Simulation summary

## Pd2In3 intermetallic (#164)
r2SCAN + Boltzmann transport with electron-phonon scattering results
remark: this method missed its lab check
electrical resistivity due to phonon scattering at 295 K, current along a: 7.69 μΩ cm
phonon-limited electrical resistivity along c at 295 K: 11.8 μΩ cm
electron-phonon resistivity ρe-ph at 295 K (inverse of the orientationally averaged conductivity): 8.69 μΩ cm
electron mean free path at 295 K, ρλ/ρph: 17.0 nm

## CuBe intermetallic (#221)
r2SCAN + Boltzmann transport with electron-phonon scattering results
remark: this method missed its lab check
intrinsic (phonon-limited) resistivity ρ at 295 K: 3.84 μΩ cm
electron mean free path at 295 K, ρλ/ρph: 16.5 nm

## Heusler LiAg2In (#225)
r2SCAN + Boltzmann transport with electron-phonon scattering results
remark: this method missed its lab check
intrinsic (phonon-limited) resistivity ρ at 295 K: 7.35 μΩ cm
electron mean free path at 295 K, ρλ/ρph: 12.9 nm

## alpha′-Ag3In
r2SCAN + Boltzmann transport with electron-phonon scattering results
remark: this method missed its lab check
intrinsic (phonon-limited) resistivity ρ at 295 K: 5.67 μΩ cm
electron mean free path at 295 K, ρλ/ρph: 16.1 nm

## B2 ScAg (#221)
RPBE + Boltzmann transport with electron-phonon scattering results
remark: the same calculation in r2SCAN missed its lab check
intrinsic (phonon-limited) resistivity ρ at 295 K: 18.3 μΩ cm
electron mean free path at 295 K, ρλ/ρph: 5.85 nm

## NiAs-type RhTe
PBEsol + Boltzmann transport results
remark: the same calculation in r2SCAN missed its lab check
electrical resistivity due to phonon scattering at 295 K, current along a: 21.8 μΩ cm
phonon-limited electrical resistivity along c at 295 K: 19.5 μΩ cm
direction-averaged phonon-limited resistivity at 295 K: 21.0 μΩ cm

## LiIr3 intermetallic (#44), axes a < c < b
PBEsol + Boltzmann transport with electron-phonon scattering results
remark: the same calculation in r2SCAN missed its lab check
electrical resistivity due to phonon scattering at 295 K, current along a: 9.49 μΩ cm
phonon-limited electrical resistivity along b at 295 K: 23.9 μΩ cm
phonon-limited electrical resistivity along c at 295 K: 17.2 μΩ cm
electron-phonon resistivity ρe-ph at 295 K (inverse of the orientationally averaged conductivity): 14.6 μΩ cm
electron mean free path at 295 K, ρλ/ρph: 5.07 nm

## LiPdGa2 intermetallic (#225)
r2SCAN + Boltzmann transport with electron-phonon scattering results
remark: this method missed its lab check
intrinsic (phonon-limited) resistivity ρ at 295 K: 10.6 μΩ cm
electron mean free path at 295 K, ρλ/ρph: 10.8 nm

## LaNiC2 (Amm2), axes a < b < c
r2SCAN + Boltzmann transport with electron-phonon scattering results
remark: this method missed its lab check; the phonons aren't converged
electrical resistivity due to phonon scattering at 295 K, current along a: 71.3 μΩ cm
phonon-limited electrical resistivity along b at 295 K: 93.3 μΩ cm
phonon-limited electrical resistivity along c at 295 K: 118 μΩ cm
electron-phonon resistivity ρe-ph at 295 K (inverse of the orientationally averaged conductivity): 90.3 μΩ cm
electron mean free path at 295 K, ρλ/ρph: 1.90 nm

## SrAg5 intermetallic (#191)
r2SCAN + Boltzmann transport results
remark: this method missed its lab check
electrical resistivity due to phonon scattering at 295 K, current along a: 10.3 μΩ cm
phonon-limited electrical resistivity along c at 295 K: 4.59 μΩ cm
direction-averaged phonon-limited resistivity at 295 K: 7.27 μΩ cm

## SrSn (Cmcm), axes c < a < b
RPBE + Boltzmann transport with electron-phonon scattering results
remark: the same calculation in r2SCAN missed its lab check
electrical resistivity due to phonon scattering at 295 K, current along a: 41.2 μΩ cm
phonon-limited electrical resistivity along b at 295 K: 89.0 μΩ cm
phonon-limited electrical resistivity along c at 295 K: 30.2 μΩ cm
electron-phonon resistivity ρe-ph at 295 K (inverse of the orientationally averaged conductivity): 43.7 μΩ cm
electron mean free path at 295 K, ρλ/ρph: 7.95 nm

## beta-brass (CuZn) (#221)
RPBE + Boltzmann transport results
remark: the same calculation in r2SCAN missed its lab check
intrinsic (phonon-limited) resistivity ρ at 295 K: 4.97 μΩ cm
intrinsic (phonon-limited) resistivity ρ at 373 K: 6.34 μΩ cm
intrinsic (phonon-limited) resistivity ρ at 673 K: 11.5 μΩ cm

## Cu3Au-type HfRh3
r2SCAN + Boltzmann transport results
remark: this method missed its lab check
intrinsic (phonon-limited) resistivity ρ at 295 K: 11.1 μΩ cm
intrinsic (phonon-limited) resistivity ρ at 373 K: 14.3 μΩ cm
intrinsic (phonon-limited) resistivity ρ at 673 K: 26.2 μΩ cm

## calcium copper germanide (CaCu2Ge2) (#139)
PBEsol + Boltzmann transport results
remark: the same calculation in r2SCAN missed its lab check
electrical resistivity due to phonon scattering at 295 K, current along a: 12.1 μΩ cm
phonon-limited electrical resistivity along c at 295 K: 6.89 μΩ cm
direction-averaged phonon-limited resistivity at 295 K: 9.67 μΩ cm

## LiIrAl2 intermetallic (#225)
r2SCAN + Boltzmann transport with electron-phonon scattering results
remark: this method missed its lab check
intrinsic (phonon-limited) resistivity ρ at 295 K: 9.72 μΩ cm
electron mean free path at 295 K, ρλ/ρph: 8.69 nm

## RhB (P63/mmc)
RPBE + Boltzmann transport results
remark: the same calculation in r2SCAN missed its lab check
electrical resistivity due to phonon scattering at 295 K, current along a: 9.53 μΩ cm
phonon-limited electrical resistivity along c at 295 K: 6.37 μΩ cm
direction-averaged phonon-limited resistivity at 295 K: 8.18 μΩ cm

## D019 Al3Y (P63/mmc)
r2SCAN + Boltzmann transport results
remark: this method missed its lab check
electrical resistivity due to phonon scattering at 295 K, current along a: 22.8 μΩ cm
phonon-limited electrical resistivity along c at 295 K: 9.26 μΩ cm
direction-averaged phonon-limited resistivity at 295 K: 15.3 μΩ cm

## fluorite-type PtAl2
RPBE + Boltzmann transport with electron-phonon scattering results
remark: the same calculation in r2SCAN missed its lab check
intrinsic (phonon-limited) resistivity ρ at 295 K: 7.21 μΩ cm
electron mean free path at 295 K, ρλ/ρph: 11.6 nm

## NaTl-type LiZn (#227)
RPBE + Boltzmann transport results
remark: the same calculation in r2SCAN missed its lab check
intrinsic (phonon-limited) resistivity ρ at 295 K: 8.86 μΩ cm
intrinsic (phonon-limited) resistivity ρ at 373 K: 11.5 μΩ cm
intrinsic (phonon-limited) resistivity ρ at 673 K: 21.3 μΩ cm

## scandium nickel silicide (ScNi2Si2) (#139)
r2SCAN + Boltzmann transport with electron-phonon scattering results
remark: this method missed its lab check
electrical resistivity due to phonon scattering at 295 K, current along a: 20.8 μΩ cm
phonon-limited electrical resistivity along c at 295 K: 10.8 μΩ cm
electron-phonon resistivity ρe-ph at 295 K (inverse of the orientationally averaged conductivity): 15.9 μΩ cm
electron mean free path at 295 K, ρλ/ρph: 5.66 nm

## Heusler Cu2HfAl (#225)
PBEsol + Boltzmann transport with electron-phonon scattering results
remark: the same calculation in r2SCAN missed its lab check
intrinsic (phonon-limited) resistivity ρ at 295 K: 13.3 μΩ cm
electron mean free path at 295 K, ρλ/ρph: 8.75 nm

## CoSn-type NiIn
r2SCAN + Boltzmann transport with electron-phonon scattering results
remark: this method missed its lab check
electrical resistivity due to phonon scattering at 295 K, current along a: 24.5 μΩ cm
phonon-limited electrical resistivity along c at 295 K: 3.46 μΩ cm
electron-phonon resistivity ρe-ph at 295 K (inverse of the orientationally averaged conductivity): 8.09 μΩ cm
electron mean free path at 295 K, ρλ/ρph: 14.7 nm

## Pt7Cu intermetallic (#225)
r2SCAN + SOC + Boltzmann transport results
remark: the same calculation in r2SCAN missed its lab check
intrinsic (phonon-limited) resistivity ρ at 295 K: 13.4 μΩ cm
intrinsic (phonon-limited) resistivity ρ at 373 K: 17.1 μΩ cm
intrinsic (phonon-limited) resistivity ρ at 673 K: 29.7 μΩ cm

## Al6Re intermetallic (#63)
r2SCAN + Boltzmann transport results
remark: this method missed its lab check
electrical resistivity due to phonon scattering at 295 K, current along a: 80.3 μΩ cm
phonon-limited electrical resistivity along b at 295 K: 39.3 μΩ cm
phonon-limited electrical resistivity along c at 295 K: 43.3 μΩ cm
direction-averaged phonon-limited resistivity at 295 K: 49.2 μΩ cm

## Ca2MgPd2 intermetallic (#71)
r2SCAN + SOC + Boltzmann transport results
remark: the same calculation in r2SCAN missed its lab check
electrical resistivity due to phonon scattering at 295 K, current along a: 6.15 μΩ cm
phonon-limited electrical resistivity along b at 295 K: 7.32 μΩ cm
phonon-limited electrical resistivity along c at 295 K: 8.88 μΩ cm
direction-averaged phonon-limited resistivity at 295 K: 7.28 μΩ cm

## MnP-type PtGe, axes b < a < c
r2SCAN + Boltzmann transport with electron-phonon scattering results
remark: this method missed its lab check
electrical resistivity due to phonon scattering at 295 K, current along a: 27.4 μΩ cm
phonon-limited electrical resistivity along b at 295 K: 17.3 μΩ cm
phonon-limited electrical resistivity along c at 295 K: 24.4 μΩ cm
electron-phonon resistivity ρe-ph at 295 K (inverse of the orientationally averaged conductivity): 22.2 μΩ cm
electron mean free path at 295 K, ρλ/ρph: 8.22 nm

## half-Heusler NiZnSb
PBEsol + Boltzmann transport results
remark: the same calculation in r2SCAN missed its lab check
intrinsic (phonon-limited) resistivity ρ at 295 K: 7.63 μΩ cm
intrinsic (phonon-limited) resistivity ρ at 373 K: 9.80 μΩ cm
intrinsic (phonon-limited) resistivity ρ at 673 K: 18.0 μΩ cm

## tungsten aluminum boride (WAlB) (#63)
PBEsol + Boltzmann transport results
remark: the same calculation in r2SCAN missed its lab check
electrical resistivity due to phonon scattering at 295 K, current along a: 11.6 μΩ cm
phonon-limited electrical resistivity along b at 295 K: 53.7 μΩ cm
phonon-limited electrical resistivity along c at 295 K: 19.9 μΩ cm
direction-averaged phonon-limited resistivity at 295 K: 19.3 μΩ cm

## In (I4/mmm)
r2SCAN + Boltzmann transport results
electrical resistivity due to phonon scattering at 295 K, current along a: 9.81 μΩ cm
phonon-limited electrical resistivity along c at 295 K: 10.5 μΩ cm
direction-averaged phonon-limited resistivity at 295 K: 10.0 μΩ cm

## palladium zinc phosphide (Pd5ZnP) (#123)
r2SCAN + Boltzmann transport results
remark: this method missed its lab check
electrical resistivity due to phonon scattering at 295 K, current along a: 12.9 μΩ cm
phonon-limited electrical resistivity along c at 295 K: 10.6 μΩ cm
direction-averaged phonon-limited resistivity at 295 K: 12.0 μΩ cm

## Ti2SnC MAX phase (#194)
r2SCAN + Boltzmann transport with electron-phonon scattering results
remark: this method missed its lab check
electrical resistivity due to phonon scattering at 295 K, current along a: 11.0 μΩ cm
phonon-limited electrical resistivity along c at 295 K: 27.3 μΩ cm
electron-phonon resistivity ρe-ph at 295 K (inverse of the orientationally averaged conductivity): 13.7 μΩ cm
electron mean free path at 295 K, ρλ/ρph: 9.63 nm

## hexagonal WC (P-6m2)
r2SCAN + Boltzmann transport results
remark: this method missed its lab check
electrical resistivity due to phonon scattering at 295 K, current along a: 12.7 μΩ cm
phonon-limited electrical resistivity along c at 295 K: 12.5 μΩ cm
direction-averaged phonon-limited resistivity at 295 K: 12.6 μΩ cm